Computed values

[r2SCAN+rVV10//rev-vdW-DF2] reaction Al(dmap)I2* → Al(dmap)I* + I* on Al-terminated NiAl(100), dmap: 1-dimethylamino-2-propoxide (remark: the same calculation in rev-vdW-DF2 missed its lab check; no saddle, as the path falls straight to the products): proposed-path barrier height above the adsorbed initial state = 0.05 eV, E_max(proposed path) − E(gas-phase reactant) = -3.03 eV
[optB88-vdW//rev-vdW-DF2] the reaction Al(C2H5)3* → Al(C2H5)2* + C2H5* on Al-terminated θ-CuAl2(001) precovered with 1.1 iPr-amd per nm², 1.83 nm² cell, iPr-amd: N,N'-diisopropylacetamidinate (remark: the same calculation in rev-vdW-DF2 missed its lab check on clean surfaces' barriers; the surface itself rearranges; the layer rearranges into a higher form than its reference, and a lower one may exist; no saddle was found on the path): proposed-path barrier height above the adsorbed initial state = 0.07 eV
[rev-vdW-DF2] reaction MoH2(EtCp)2* → MoH2(EtCp)* + (EtCp)* on Mo(110) precovered with 9.1 CO per nm², supercell area of 1.75 nm² (remark: this method missed its lab check on clean surfaces' barriers; an adsorbate's ring lies on the surface, and has nearly left its metal; an adsorbed state may be short-lived; the barrier may be far too high, as the path may not begin at the reactant's lowest pose; the barrier may be far too high, as the top wasn't joined to the reactant; no saddle, as the path falls straight to the products): proposed-path barrier height above the adsorbed initial state = 0.99 eV
[optB88-vdW//rev-vdW-DF2] the reaction Ru(dmbd)(CO)3* → Ru(CO)3* + dmbd* on Ru(0001) precovered with 3.8 CO per nm², 1.59 nm² cell, dmbd: 2,3-dimethylbutadiene (remark: the same calculation in rev-vdW-DF2 missed its lab check on clean surfaces' barriers; a ligand is bound by another atom than usual; an adsorbed state may be short-lived; the barrier may be far too high, as the top wasn't joined to the reactant; no saddle, as the path falls straight to the products): proposed-path barrier height above the adsorbed initial state = 0.74 eV